Calculated properties

compound, space group, method, interband part of Im ε(ω) at a photon energy of 3 eV, interband part of Im ε(ω) at a photon energy of 5 eV
MgNiPdGa, F-43m, DFT (r2SCAN), 7.3, 7.0
DyAgSb2, P4/nmm, DFT (r2SCAN), 15, 8.7